Calculated properties

Q: What does PBEsol give for tetragonal Fe6PtPdAg2 (space group P4mm)?
A: The DOS near EF (about ±0.2 eV) is 0.860 states/eV per atom, the spin polarization ratio near the Fermi energy is -52.92 % and the maximum spin magnetic moment on a single atom is 2.916 μB.

Q: What does AM05 give for cubic MoPt3 (space group Pm-3m) (+1.5% biaxial strain in the (001) plane, other dimensions held)?
A: The DOS near EF (about ±0.2 eV) is 1.152 states/eV per atom, the spin polarization ratio near the Fermi energy is 16.60 %, the maximum spin magnetic moment on a single atom is 1.300 μB, the E(ε) − E(0) is 11.36 meV atom⁻¹ and the ⟨σ∥⟩ (tension positive) is 8.300 GPa.

Task: estimate the MVS result for Sr2Pd3ZnGa4 (space group P-4m2).
Answer: DOS near EF (about ±0.2 eV) 0.503 states/eV per atom

Task: estimate the rMS-RPBEl result for orthorhombic SnSi7C2 (space group Imm2).
Answer: DOS near EF (about ±0.2 eV) 0.210 states/eV per atom

Q: What does r2SCAN give for tetragonal Mn5Ni (space group P4/mmm) (remark: doubtful)?
A: The DOS near EF (about ±0.2 eV) is 0.940 states/eV per atom, the spin polarization ratio near the Fermi energy is -4.50 % and the maximum spin magnetic moment on a single atom is 2.537 μB.

Task: estimate the rev-vdW-DF2 result for trigonal ZrSnSe2Te2 (space group P-3m1) (on the lattice of ZrPtSe2Te2).
Answer: DOS near EF (about ±0.2 eV) 0.358 states/eV per atom

Task: estimate the TASK result for tetragonal InBi (space group P4/mmm).
Answer: DOS near EF (about ±0.2 eV) 0.500 states/eV per atom

Task: estimate the PBEsol result for C54 TiSi2 (space group Fddd) (+1.5% shear strain between [100] and [001]).
Answer: DOS near EF (about ±0.2 eV) 0.366 states/eV per atom, E(ε) − E(0) 1.168 meV atom⁻¹ and shear stress σs 1.760 GPa

Task: estimate the PBEsol result for orthorhombic LaSc3As4 (space group Cmmm) (on the lattice of LaY3As4).
Answer: DOS near EF (about ±0.2 eV) 0.138 states/eV per atom

Q: What does SCAN+rVV10 give for trigonal VSn2SSe5 (space group P3m1) (on the lattice of TaSn2SSe5)?
A: The DOS near EF (about ±0.2 eV) is 0.257 states/eV per atom, the spin polarization ratio near the Fermi energy is 83.73 % and the maximum spin magnetic moment on a single atom is 1.608 μB.

Q: What does LDA give for orthorhombic VW2Si6 (space group Immm) (at 8 GPa)?
A: The DOS near EF (about ±0.2 eV) is 0.295 states/eV per atom.

Task: estimate the HSE06 result for Ir (+3% shear strain between [110] and [001]).
Answer: DOS near EF (about ±0.2 eV) 0.664 states/eV per atom and average electron speed at the Fermi level 10.28 10⁵ m/s

Q: What does PBEsol give for cubic ZnRhTe (space group F-43m) (-2.4% biaxial strain in the (110) plane)?
A: The DOS near EF (about ±0.2 eV) is 0.450 states/eV per atom, the average electron speed at the Fermi level is 6.197 10⁵ m/s, the E(ε) − E(0) is 9.364 meV atom⁻¹ and the ⟨σ∥⟩ (tension positive) is -3.297 GPa.

Task: estimate the PBEsol result for hexagonal WNi7 (space group P-6m2).
Answer: DOS near EF (about ±0.2 eV) 0.983 states/eV per atom

Task: estimate the LDA result for triclinic Sr2HfBiO6 (space group P-1).
Answer: DOS near EF (about ±0.2 eV) 0.276 states/eV per atom

Q: What does r2SCAN give for hexagonal Y2TiPd6 (space group P6/mmm) (remark: doubtful)?
A: The DOS near EF (about ±0.2 eV) is 0.703 states/eV per atom and the maximum spin magnetic moment on a single atom is 0.763 μB.

Task: estimate the r2SCAN result for orthorhombic MoWRh2Co4 (space group Amm2).
Answer: DOS near EF (about ±0.2 eV) 0.570 states/eV per atom, spin polarization ratio near the Fermi energy 14.98 % and maximum spin magnetic moment on a single atom 1.311 μB

Task: estimate the r2SCAN result for hexagonal V2MoCrN4 (space group P-6m2).
Answer: DOS near EF (about ±0.2 eV) 0.476 states/eV per atom, Hill shear modulus 243.0 GPa, VRH-averaged elastic modulus E 593.5 GPa, C11 628.4 GPa, C12 173.1 GPa and C13 196.3 GPa

Task: estimate the LDA result for HfCuPb (space group P63/mmc) (on the lattice of HfCuSn).
Answer: DOS near EF (about ±0.2 eV) 0.328 states/eV per atom

Task: estimate the PBEsol result for hexagonal Mg3La3NiPd2 (space group P-62m) (-1% biaxial strain in the (10-10) plane).
Answer: DOS near EF (about ±0.2 eV) 0.739 states/eV per atom, E(ε) − E(0) 1.183 meV atom⁻¹ and ⟨σ∥⟩ (tension positive) -0.861 GPa

Task: estimate the r2SCAN+rVV10 result for tetragonal IrNi4 (space group I4/mmm).
Answer: DOS near EF (about ±0.2 eV) 1.283 states/eV per atom, spin polarization ratio near the Fermi energy -54.82 % and maximum spin magnetic moment on a single atom 0.808 μB

Q: What does LDA give for orthorhombic YAgAl (space group Imm2)?
A: The DOS near EF (about ±0.2 eV) is 0.541 states/eV per atom.

Q: What does LDA give for MgPt2Al (space group P4/mmm) (+0.5% uniaxial strain along [001])?
A: The DOS near EF (about ±0.2 eV) is 0.293 states/eV per atom, the average electron speed at the Fermi level is 7.182 10⁵ m/s, the E(ε) − E(0) is 0.051 meV atom⁻¹ and the uniaxial tensile stress (negative in compression) is 0.636 GPa.

Q: What does revTPSS give for MoPt2 (space group Immm) (at 4 GPa)?
A: The DOS near EF (about ±0.2 eV) is 0.599 states/eV per atom and the average electron speed at the Fermi level is 5.439 10⁵ m/s.